Simulation summary

## F-adsorbed Mo(110) (θ = 21.5 F/nm², initially adsorbate-free surface), reaction HF(g) → F(surface) + 1/2 H2(g), lateral cell area of 0.84 nm²
RPBE//r2SCAN+rVV10 results
remark: r2SCAN+rVV10 missed its lab check; a rebuilt layer, which a real surface needn't reach
mean reaction energy (from zero up to this coverage): -0.53 eV

## hydroxylated monoclinic HfO2(-111), with 2.3 terminal OH and 2.3 bridging OH per nm², reaction O-H* + WF6 → O-WF5* + HF (first ligand exchange), 1.31 nm² cell
ωB97M-V//r2SCAN+rVV10 results
remark: not checked against measurements; other bonds change too
adsorption energy before reaction (negative if bound): -2.86 eV
reaction energy (from the separated reactants to the separated products): -2.36 eV
reaction energy (from the separated reactants to the adsorbed products, before desorption): -2.21 eV

## NHN(a) → NH(a) + N(a) on the Ru(0001) facet
rev-vdW-DF2 results
remark: this method missed its lab check
activation barrier from the adsorbed reactant: 0.62 eV

## amorphous InGaZnO4 with a low mass density of 5.53 g cm⁻³, In atom (with a share of the trapped electrons; neighbours O at 2.15, 2.22, 2.32 and 2.33 Å; nearest metal In at 2.92 Å; 2.92 Å from the defect) at interstitial H (charge -1; as a hydroxyl; nearest metals In at 2.5 Å, In at 2.7 Å, Zn at 2.7 Å, In at 2.7 Å and In at 2.9 Å)
LAK on r2SCAN geometries results
remark: such values missed their lab check, which had only other elements; a learned potential made the glass; metals trap two of the electrons, and in HSE06 such forms are almost never as stable as charge +1; includes a lasting rearrangement of the glass
quadrupole coupling C_Q of ¹¹⁵In: -280 MHz
field-gradient asymmetry η: 0.24

## Si0.5Ge0.5(100)-(2×1):H (one H per dimer atom), etch step (*Ge)2(*GeH)SiF + HF(g) → (*Ge)(*GeH)SiF2 + *GeH (HF breaking the Si-Ge back bond), site: Si, initial bonds: F 1.61 Å, Ge 2.38 Å, Ge 2.39 Å, Ge 2.45 Å, bond broken: 2.39 Å, cell area: 1.22 nm²
rev-vdW-DF2//r2SCAN+rVV10 results
remark: not checked against measurements; one random arrangement of the alloy
adsorption energy before reaction (negative if bound): -0.34 eV
reaction energy (from the separated reactants to the product): -0.71 eV

## Cl-doped Σ9 (221)[1-10] symmetric tilt grain boundary in fcc Ir, sitting substitutionally on Ir positions, solute excess counted as 1.13 solute atoms per nm²
r²SCAN results
shortest Cl-Ir distance: 2.37 Å
Bader charge of the Cl solute: -0.34 e
expansion normal to the boundary, relative to the clean one: 0.02 Å

## wurtzite ZnO [P63mc], As on O's site, in its lowest form at each charge
DD-r2SCAN results
remark: not checked against measurements
lowest principal value of the elastic dipole (positive if it expands the crystal) (charge +1, Fermi level at the valence band top): 14.9 eV
middle principal value of the elastic dipole (positive if it expands the crystal) (charge +1, Fermi level at the valence band top): 16.9 eV
highest principal value of the elastic dipole (positive if it expands the crystal) (charge +1, Fermi level at the valence band top): 20.3 eV

## t-phase HfO2 (P42/nmc) with 6.25% Al (cation-site basis) and 1.56% compensating O vacancies (O-site basis), Hf30Al2O63 SQS supercell, one configuration, matched to the polar phase's (111) plane at +2% biaxial strain, own lowest-energy orientation
LDA results
remark: not checked against measurements; the tetragonal cell is distorted, and is tetragonal only on average
mean optical permittivity: 5.01

## hydroxylated α-quartz SiO2(0001) (9.7 geminal silanols/nm²) after adsorption of 5.6 HF/nm², lateral cell area of 1.44 nm²
rev-vdW-DF2//r2SCAN+rVV10 results
shift of the vacuum level from the unmodified surface (against the potential deep in the slab): -0.06 eV

## TiO2 in the rutile structure with Sn occupying 6 of the Ti sites in 8 formula units, Imm2, one SQS realization at zero stress, a ≤ b in the ideal rutile setting
LDA results
remark: the same calculation in r2SCAN+rVV10 missed its lab check; functionals disagree on whether it's polar; undoped rutile TiO2 comes out much too soft
soft-mode frequency along a: 31 cm-1
soft-mode frequency along b: 31 cm-1
soft-mode frequency along c: 390 cm-1
soft-mode share of the ionic permittivity along a: 0.89
soft-mode share of the ionic permittivity along b: 0.89
soft-mode share of the ionic permittivity along c: 0.92

## Pca2₁ ZrO2 with Ca on 3.12% and Mo on 3.12% of the cation sites, unstressed, one Zr30CaMoO64 SQS, uniform polarization inversion, polar → tetragonal → reversed polar
HSE06 on r2SCAN+rVV10 geometries results
remark: not checked against measurements
switching barrier: 23.2 meV per formula unit

## diamond cubic silicon [Fd-3m, no. 227], vacancy–Sn complex (V(Si)–Sn(Si)), most stable configuration of each charge state
r²SCAN results
relaxation volume (charge -1, Fermi level at the valence band top): -10.9 Å³
relaxation volume (charge -1, Fermi level at the conduction band bottom): -8.1 Å³
slope of the formation energy with tensile biaxial strain in the (001) plane (charge -1, Fermi level at the valence band top, minimum over orientations): 70 meV/%
slope of the formation energy with tensile biaxial strain in the (001) plane (charge -1, Fermi level at the valence band top, maximum over orientations): 110 meV/%
slope of the formation energy with tensile strain under uniaxial stress along [110] (charge -1, Fermi level at the valence band top, minimum over orientations): -46 meV/%
slope of the formation energy with tensile strain under uniaxial stress along [110] (charge -1, Fermi level at the valence band top, maximum over orientations): 112 meV/%

## gaseous FeCl2(CO)4, name: tetracarbonyldichloroiron
binary-encounter-Bethe (BEB) theory on Hartree-Fock orbitals with an ωB97M-V threshold results
remark: not checked against measurements; Hartree-Fock's electronic state may differ from DFT's
electron-impact ionization rate coefficient (Maxwellian electrons, kT = 2 eV): 8.3e-16 m³/s
electron-impact ionization rate coefficient (Maxwellian electrons, kT = 3 eV): 5.5e-15 m³/s
electron-impact ionization rate coefficient (Maxwellian electrons, kT = 5 eV): 3e-14 m³/s
electron-impact ionization rate coefficient (Maxwellian electrons, kT = 10 eV): 1.4e-13 m³/s

## hydroxylated monoclinic ZrO2(-111), with 4.5 bridging OH per nm², reaction C3H9Si* + H2O → C3H10OSi + H* at a full inhibitor layer of (dimethylamino)trimethylsilane (bound by SiMe3(NMe2) + H* → SiC3H9* + C2H7N; 3.0 per nm²), 1.33 nm² cell
r2SCAN+rVV10 results
Si-O distance at the transition state (a bond that the reaction forms): 2.23 Å
H-O distance at the transition state (a bond that the reaction forms): 0.98 Å
O-H distance at the transition state (a bond that the reaction breaks): 2.25 Å
Si-O distance at the transition state (a bond that the reaction breaks): 1.80 Å
lower bound on the transition state's imaginary frequency: 180 cm-1

## gaseous GaFCl2⁺, doublet, cation of: dichlorofluorogallium
ωB97X-D3(BJ) results
Hirshfeld charge on the Ga atom: 0.85 e
Hirshfeld charge on the F atom: -0.19 e
Hirshfeld charge on each Cl atom: 0.17 e
Hirshfeld spin population on the Ga atom: 0.01
Hirshfeld spin population on the F atom: 0.00
Hirshfeld spin population on each Cl atom: 0.50

## NiZrSb [Pnma, no. 62], geometry optimized at the r²SCAN level, axis convention b < a < c
LAK + Boltzmann transport with a constant mean free path results
remark: the same calculation in r2SCAN missed its lab check
apparent carrier density from the size of the mean Hall coefficient at 295 K: 1.66 ×10²² cm⁻³
Hall mobility at 295 K per nm of mean free path: 1.76 cm²/(V s)

## β-Si3N4(0001) with surface densities of 6.0 nm⁻² NH2 and 6.0 nm⁻² NH, following replacement of 0.7 nm⁻² NH2 with F, reaction NH2(surface) + 1/2 F2(g) → F(surface) + 1/2 N2(g) + H2(g), lateral cell area of 1.50 nm²
rev-vdW-DF2//r2SCAN+rVV10 results
remark: not checked against measurements
mean reaction energy (from zero up to this coverage): -2.81 eV

## a-SiC:H (42 at.% H, Si40C44H60), reaction Si-Si + H2O → Si-OH + H-Si of one molecule with one Si-Si bond, at one 2.39 Å bond picked for a low transition state, with the attacked Si bonded to 2 C and 2 Si, and the leaving Si to 1 H, 2 C and 1 Si at angles of 98°, 116° and 116° to the bond
r2SCAN+rVV10 results
remark: not checked against measurements; the glass is a bond-switching model
energy of the molecule beside the bond before it reacts (relative to the free gas and the empty glass): -0.19 eV

## isolated neutral B–Mg atom pair, lowest-energy electronic solution found, classical scattering integral over the repulsive part of the pair potential, energy as ECM
scalar-relativistic CCSD(T) results
remark: not checked against measurements
momentum-transfer cross section (at 100 eV): 1.59 Å²
momentum-transfer cross section (at 300 eV): 0.771 Å²
momentum-transfer cross section (at 1000 eV): 0.298 Å²
momentum-transfer cross section (at 3000 eV): 0.0964 Å²

## CHNCH2CH2N on the Al/Ni-terminated (110) surface of NiAl
optB88-vdW//rev-vdW-DF2 results
remark: the same calculation in rev-vdW-DF2 missed its lab check
formation energy (against CH4(g), NH3(g) and H2(g)): 3.26 eV

## gas-phase negative ion formation via e⁻ + SF2Cl → SFCl + F⁻
CCSD(T)//ωB97X-D3(BJ) results
remark: not checked against measurements
thermochemical threshold energy at 0 K: -1.34 eV

## clean W(110) single-crystal surface, ordered monolayer of the phosphonic acid C8H19O3P (R-PO(OH)2 → RPO3H* + ½ H2, R = octyl), coverage 4.04 molecules nm⁻², 2 per surface cell
optB88-vdW on rev-vdW-DF2 geometries results
remark: not checked against measurements; noisy by about 0.05 eV
work function of the uncoated surface: 5.07 eV

## C segregant at the Ti-terminated Ir(111)/TiN(111) coincidence interface, interfacial solute density of one atom per 1.02 nm², 16:13 surface cells in coincidence at 13.9°, TiN side strained by 0.8% and 0.8%
RPBE results
remark: the same calculation in r2SCAN missed its lab check; an idealized interface, with no sites tried inside the TiN; the conductor would break within itself first
Rice-Wang change in the work of separation per solute atom (negative if embrittling) (solute on the TiN fracture surface): -0.42 eV

## the gas-phase reaction HfCl3(OEt) → HfCl2(OEt) + Cl
CCSD(T)//PBE0-D3(BJ) results
remark: not checked against measurements
bond dissociation enthalpy at 298 K: 508.7 kJ/mol

## F-substituted hydroxylated β-Ga2O3(010) (11.6 OH/nm² replaced, out of 5.8 terminal and 5.8 bridging OH/nm²), reaction OH(surface) + 1/2 F2(g) → F(surface) + 1/2 O2(g) + 1/2 H2(g), lateral cell area of 1.37 nm²
rev-vdW-DF2//r2SCAN+rVV10 results
remark: not checked against measurements; a rebuilt layer, which a real surface needn't reach
mean reaction energy (from zero up to this coverage): -0.36 eV

## substitutional F at the O site in a-InGaZnO with In:Ga:Zn = 4:2:3, averaged over sites
DD-PBE0 results
remark: a learned potential made the glass; not checked against measurements; the sites that gave a value needn't be typical
reaction energy of filling the O vacancy (negative if favourable) (from ½F2, charge +2 when empty and +1 when filled, Fermi level at the conduction band minimum): -4.76 eV

## HCOOH adsorbed on the clean α-Al2O3(0001) surface, non-dissociative adsorption, θ = 0.73 nm⁻²
r2SCAN+rVV10 results
remark: at best metastable, as a reacted form is lower in r2SCAN+rVV10
adsorption energy (negative if bound): -1.53 eV

## the gas-phase dissociative electron attachment e⁻ + SiH3(iPr) → SiH3⁻ + iPr
B2GP-PLYP-D3(BJ)//ωB97X-D3(BJ) results
remark: not checked against measurements
thermochemical threshold energy at 0 K: 2.11 eV

## OH-covered wurtzite CoO(0001) (5.7 bridging OH/nm²) as a model for the native oxide on Co, reaction O-H* + MoO2Cl2 → O-MoO2Cl* + HCl at a full inhibitor layer of acetic acid (bound by AcOH + OH* → C2H3O2* + H2O; 5.7 per nm²), less one molecule per cell,, lateral cell area: 1.40 nm²
r2SCAN+rVV10 results
remark: not checked against measurements; a higher saddle may lie on the way
transition-state energy (relative to the separated reactants): -1.03 eV
activation barrier (from the adsorbed state): 0.82 eV
shift of the transition-state energy by the inhibitor (inhibited less uninhibited surface, each at its best site): 0.61 eV

## fcc Ag(111) with 4.3 nm⁻² of O, randomly deposited and then annealed, sample-averaged (N = 2), 117 Å² surface area per cell
PBEsol + Boltzmann transport results
remark: the same calculation in r2SCAN missed its lab check; some of the deposited atoms didn't stay
diffuseness 1 - p of electron scattering (share of drift momentum lost, 0 if specular): 0.707
added resistivity times thickness per surface of a thick film: 10.82 μΩ cm nm

## ML GaS/ML Ga2S3 vdW heterostructure (Ga2S3 in the polar α-In2Se3 phase), 1×1-on-1×1 interface, polar layer strained to the common lattice, its dipole oriented away from the GaS adjoining its hexacoordinate side
rev-vdW-DF2 results
remark: not checked against measurements
valence band offset (GaS's edge minus the polar layer's): 0.559 eV
valence band edge of GaS relative to the vacuum below the polar layer: -4.962 eV

## a-HfO2 with W(110) top and bottom electrodes, model's 4 Hf atoms bonded to eight O in the amorphous HfO2 in a stack
PBEsol on r2SCAN geometries results
remark: atoms' shifts narrowly missed their lab check; one small model of the interface; the stack has a lower, rebuilt form; the shift's zero is unsure by a few tenths of an eV; the frozen core made Hf's shifts 21% too large in test molecules
mean initial-state Hf 4f binding-energy shift (relative to the mean line 3 to 5.5 Å from the metal in the amorphous HfO2): 0.02 eV
lowest initial-state Hf 4f binding-energy shift (relative to the mean line 3 to 5.5 Å from the metal in the amorphous HfO2): -0.18 eV
highest initial-state Hf 4f binding-energy shift (relative to the mean line 3 to 5.5 Å from the metal in the amorphous HfO2): 0.23 eV